- KTaS3 (Pm-3m): PBE density 4.557 g/cm³, mean distance to the nearest neighbour 2.635 Å, lattice constant a 4.866 Å, mean distance from the S site to its 2 nearest neighbours 2.433 Å